Within PBEsol, anti-Ruddlesden–Popper Ca4Bi2O (+1.5% uniaxial strain along [100], other dimensions held) is found to have a hole mass (harmonic mean over directions) of 0.174 m_e, an energy relative to the unstrained cell of 1.537 meV/atom and a uniaxial stress, positive in tension of 1.420 GPa.